Ga₃In₄N₇ (I-4m2), As atom occupying a N lattice site (site 1 of 4), 14.3% As substitution by OFR2 → theoretical E_gap (HOMO-LUMO) 0.000 eV